First-principles data

| compound | case | theory | remark | result |
|---|---|---|---|---|
| amorphous Si0.8Hf0.2O1.45N0.36 on GaN | - | r2SCAN with hybrid band edges | a learned potential made the glass | valence band offset (barrier for holes) 0.272 eV |
| CaCo/amorphous HfO<sub>2</sub> | - | r2SCAN with HSE06 band edges | a learned potential made the glass; doubtful | Schottky barrier height for holes 4.624 eV |
| Ag<sub>2</sub>ZnSnS<sub>4</sub>(001) [I-42m] covered by GaP(100) [F-43m] | - | r2SCAN+rVV10 with HSE06 band edges | - | valence band offset E<sub>v</sub>(GaP) − E<sub>v</sub>(Ag<sub>2</sub>ZnSnS<sub>4</sub>) 1.15 eV; conduction band offset E<sub>c</sub>(GaP) − E<sub>c</sub>(Ag<sub>2</sub>ZnSnS<sub>4</sub>) 2.04 eV |
| GeO<sub>2</sub>(110) [P4<sub>2</sub>/mnm] covered by RuSb<sub>2</sub>(010) [Pnnm] | - | r2SCAN+rVV10 with HSE06 band edges | - | valence band offset E<sub>v</sub>(RuSb<sub>2</sub>) − E<sub>v</sub>(GeO<sub>2</sub>) 3.31 eV; conduction band offset E<sub>c</sub>(RuSb<sub>2</sub>) − E<sub>c</sub>(GeO<sub>2</sub>) 0.08 eV |
| TiCo<sub>2</sub>Ga contact on GaN(000-1) | - | r²SCAN | - | γ<sub>int</sub> 0.73 J/m2 |
| Hg<sub>0.125</sub>Cd<sub>0.875</sub>S<sub>0.125</sub>Te<sub>0.875</sub>/Zn<sub>0.0625</sub>Cd<sub>0.9375</sub>Se<sub>0.125</sub>Te<sub>0.875</sub> heterojunction, pseudomorphic on CdTe(110) | - | HSE06+SOC | - | conduction band offset E<sub>c</sub>(Zn<sub>0.0625</sub>Cd<sub>0.9375</sub>Se<sub>0.125</sub>Te<sub>0.875</sub>) − E<sub>c</sub>(Hg<sub>0.125</sub>Cd<sub>0.875</sub>S<sub>0.125</sub>Te<sub>0.875</sub>) 0.202 eV; valence band offset E<sub>v</sub>(Hg<sub>0.125</sub>Cd<sub>0.875</sub>S<sub>0.125</sub>Te<sub>0.875</sub>) − E<sub>v</sub>(Zn<sub>0.0625</sub>Cd<sub>0.9375</sub>Se<sub>0.125</sub>Te<sub>0.875</sub>) 0.056 eV; computed band gap of Hg<sub>0.125</sub>Cd<sub>0.875</sub>S<sub>0.125</sub>Te<sub>0.875</sub> 0.851 eV; computed band gap of Zn<sub>0.0625</sub>Cd<sub>0.9375</sub>Se<sub>0.125</sub>Te<sub>0.875</sub> 1.109 eV |
| Pna21 ZnSiN2(010) on Pna21 CdP2(100) | - | r2SCAN+rVV10 | - | ideal work of separation 1.25 J/m2; shortest film–substrate distance 2.26 angstrom; interface dipole potential 1.10 eV |
| HfGeO<sub>4</sub>(112) [I4<sub>1</sub>/a] with a NbSe<sub>2</sub>(0001) [P6<sub>3</sub>/mmc] overlayer | - | r2SCAN+rVV10 | - | shortest film–substrate distance 2.88 angstrom; interface dipole potential -0.70 eV |
| Ca<sub>2</sub>N contact on GaN(0001) | - | r2SCAN with HSE06 band edges | this method failed its lab check | Schottky barrier height for electrons 1.55 eV; Schottky barrier height for holes 1.61 eV |
| PbS(100) [Fm-3m] with a Ni<sub>3</sub>Se<sub>2</sub>(10-11) [R32] overlayer | - | r2SCAN+rVV10 | this method failed a lab check: work of separation | ideal work of separation 0.79 J/m2 |
| ScRu on InGaAs2(110) | - | r2SCAN with HSE06 band edges | this method failed its lab check | Schottky barrier height for electrons -0.11 eV; Schottky barrier height for holes 0.63 eV |
| KTa<sub>0.5</sub>Nb<sub>0.5</sub>O<sub>3</sub>/LaScO<sub>3</sub> heterojunction, pseudomorphic on KNb<sub>0.75</sub>Sb<sub>0.25</sub>O<sub>3</sub>(001) | - | a dielectric-dependent hybrid+SOC | this method failed a lab check: barrier for electrons | conduction band offset E<sub>c</sub>(LaScO<sub>3</sub>) − E<sub>c</sub>(KTa<sub>0.5</sub>Nb<sub>0.5</sub>O<sub>3</sub>) 2.937 eV |
| SrZnF<sub>4</sub>(001) [I4<sub>1</sub>/a] covered by Bi<sub>2</sub>TeO<sub>6</sub>(010) [Cmce] | - | r2SCAN+rVV10 with HSE06 band edges | - | valence band offset E<sub>v</sub>(Bi<sub>2</sub>TeO<sub>6</sub>) − E<sub>v</sub>(SrZnF<sub>4</sub>) 1.74 eV; conduction band offset E<sub>c</sub>(Bi<sub>2</sub>TeO<sub>6</sub>) − E<sub>c</sub>(SrZnF<sub>4</sub>) -2.95 eV |
| Ni<sub>3</sub>Si contact on Si(110), with segregated Pt | - | r²SCAN | - | γ<sub>int</sub> 0.09 J/m2 |
| Ni<sub>3</sub>P(110) [I-4] with a HoMg(110) [Pm-3m] overlayer | - | r2SCAN+rVV10 | - | ideal work of separation 3.07 J/m2; shortest film–substrate distance 2.50 angstrom; ΔΦ (HoMg relative to Ni<sub>3</sub>P) -1.14 eV |
| NiSi contact on Si(111), with segregated Ir | - | r²SCAN | - | γ<sub>int</sub> 0.60 J/m2 |
| InVO<sub>4</sub>(001) [Cmcm] covered by SrP(10-10) [P-62m] | - | r2SCAN+rVV10 with HSE06 band edges | - | valence band offset E<sub>v</sub>(SrP) − E<sub>v</sub>(InVO<sub>4</sub>) 3.71 eV; conduction band offset E<sub>c</sub>(SrP) − E<sub>c</sub>(InVO<sub>4</sub>) 0.20 eV |
| InNi/amorphous HfO<sub>2</sub> | - | r²SCAN | a learned potential made the glass | work function of the separated electrode 4.127 eV; unrelaxed W<sub>sep</sub> 0.588 J/m2 |
| Au(111) [Fm-3m]/RbLuSe<sub>2</sub>(10-14) [R-3m] | - | r2SCAN+rVV10 with HSE06 band edges | this method failed a lab check: a barrier's change between two metals on one substrate | Schottky barrier height for electrons 1.52 eV; Schottky barrier height for holes 1.14 eV |
| Ti<sub>2</sub>InN(10-10) [P6<sub>3</sub>/mmc]/ZrSiO<sub>4</sub>(110) [I4<sub>1</sub>/amd] | - | r2SCAN+rVV10 with HSE06 band edges | this method failed a lab check: a barrier's change between two metals on one substrate | Schottky barrier height for electrons 1.35 eV; Schottky barrier height for holes 5.14 eV |
| NbIr<sub>3</sub>(111) [Pm-3m] with a LuMg(111) [Pm-3m] overlayer | - | r2SCAN+rVV10 | - | ideal work of separation 4.16 J/m2; shortest film–substrate distance 2.67 angstrom; ΔΦ (LuMg relative to NbIr<sub>3</sub>) -2.24 eV |
| HfO<sub>2</sub>(101) [P4<sub>2</sub>/nmc] with a PtSe<sub>2</sub>(0001) [P-3m1] overlayer | - | r2SCAN+rVV10 | - | shortest film–substrate distance 2.99 angstrom; interface dipole potential -0.44 eV |
| TiSi<sub>2</sub>(010) [Cmcm]/RuGa<sub>2</sub>(010) [Fddd] | - | r2SCAN+rVV10 with HSE06 band edges | this method failed a lab check: a barrier's change between two metals on one substrate | Schottky barrier height for electrons 0.59 eV; Schottky barrier height for holes 0.00 eV |
| BN(0001) [P6<sub>3</sub>/mmc] with a Mg<sub>3</sub>Sb<sub>2</sub>(10-11) [P-3m1] overlayer | - | r2SCAN+rVV10 | - | ideal work of separation 0.31 J/m2; shortest film–substrate distance 2.61 angstrom; interface dipole potential 0.78 eV |
| Im-3m Ta(100) on Cmce Ba5Sb4(100) | - | r2SCAN+rVV10 | this method failed a lab check: work of separation | ideal work of separation 2.00 J/m2 |
| interstitial Cu at the InAs/GaSb(001) interface | 2D concentration of 1.33×10¹⁴ atoms per cm² | HSE | - | energy difference, bulk interstitial in GaSb minus principal interface site 0.14 eV; energy of an interstitial at the interface relative to the main interface site 0.00 eV; energy difference, bulk interstitial in InAs minus principal interface site 0.00 eV |
| Ru(10-11) [P6<sub>3</sub>/mmc] with an YScO<sub>3</sub>(110) [Pnma] overlayer | - | r2SCAN+rVV10 | an idealized interface; this method failed its lab check | inverse interface capacitance (electronic and ionic response) 0.9 m²/F; ΔEOT in the static (relaxed-ion) limit 0.3 angstrom |
| SrRuO<sub>3</sub>(010) [Pnma] with a SrNbO<sub>3</sub>(010) [Pnma] overlayer | - | r2SCAN+rVV10 | - | ideal work of separation 3.97 J/m2; shortest film–substrate distance 2.10 angstrom; ΔΦ (SrNbO<sub>3</sub> relative to SrRuO<sub>3</sub>) -2.34 eV |
| amorphous Sc2O3 on GaAs | - | dielectric-dependent PBE0 | a learned potential made the glass; this method failed its lab check | computed E<sub>g</sub> (insulator) 5.777 eV |
| HgCdTe<sub>2</sub>(100) [P-4m2] [zincblende (110)] with a HfO<sub>2</sub>(101) [P4<sub>2</sub>/nmc] overlayer | - | r2SCAN+rVV10 | - | ideal work of separation 0.47 J/m2; shortest film–substrate distance 2.31 angstrom; interface dipole potential -0.24 eV |
| BeCu contact on c-BN(110) | - | r²SCAN | - | γ<sub>int</sub> 3.09 J/m2 |
| Pt<sub>3</sub>Sn contact on 6H-SiC(000-1) | - | r2SCAN with HSE06 band edges | this method failed its lab check | Schottky barrier height for electrons 0.87 eV; Schottky barrier height for holes 2.04 eV |